Simulation summary

1. native molybdenum oxide, modeled as amorphous MoO₃ with 4.1 OH groups per nm², compared with amorphous SiO₂ with 4.1 OH groups per nm², initial uptake of tricarbonyl(trimethylenemethane)ruthenium after the inhibitor 3-hexyne (100 Pa; a layer with a one-molecule gap in each cell wherever it stays), 10 Pa precursor partial pressure: transition-state theory on r2SCAN+rVV10 (no better than guessing on published processes) (remark: this method missed its lab check on sticking probabilities; first steps on ideal surfaces, not a film's selectivity; one patch of a glass that a learned potential made; the limits are for a further step that takes 1 s or no time; the reference surface relaxed to a lower form; the slab has a lower form; this approach missed its lab check on selectivity; uptake on oxidised Mo is rough) lower bound on log₁₀(r_Mo,ox/r_SiO₂) for oxidized Mo at 250 °C -8.2, lower bound on log₁₀(r_Mo,ox/r_SiO₂) for oxidized Mo at 350 °C -7.3, upper bound on log10(rox-Mo/r_SiO₂) at 250 °C -5.5, upper bound on log10(rox-Mo/r_SiO₂) at 350 °C -2.5